Computed values

When GeIrRuSi in Pmn21, no. 31 is calculated with AM05, the electronic density of states near the Fermi level (within about 0.2 eV) is 0.321 states/eV per atom.
We ran SCAN on RuPt in P-6m2 (at 2 GPa) and found that its electronic density of states near the Fermi level (within about 0.2 eV) is 1.307 states/eV per atom and its Fermi velocity averaged over the Fermi surface is 3.747 10⁵ m/s.
When HfMo3N4 in P2/m, no. 10 is calculated with BLYP, the electronic density of states near the Fermi level (within about 0.2 eV) is 0.489 states/eV per atom.
When SrFeSnBi in I4/mmm (on the lattice of SrFePbBi) is calculated with DFT-PBEsol, the electronic density of states near the Fermi level (within about 0.2 eV) is 1.103 states/eV per atom and the maximum spin magnetic moment on a single atom is 2.299 Bohr magnetons.
When HfS4Sn in Cmmm, no. 65 is calculated with DFT-PBE, the electronic density of states near the Fermi level (within about 0.2 eV) is 0.074 states/eV per atom.
When CN3Ti4 in C2/m, no. 12 is calculated with MS2, the electronic density of states near the Fermi level (within about 0.2 eV) is 0.365 states/eV per atom.
We ran DFT-PBE on WMoGeSi3 in Amm2 and found that its electronic density of states near the Fermi level (within about 0.2 eV) is 0.116 states/eV per atom.
When HfN3VZr in P3m1, no. 156 (-2.4% biaxial strain in the (0001) plane, other dimensions held) is calculated with DFT-PBEsol (remark: doubtful), the electronic density of states near the Fermi level (within about 0.2 eV) is 0.451 states/eV per atom, the strain energy E_s is 25.97 meV atom⁻¹ and the average in-plane stress (tensile positive) is -17.18 GPa.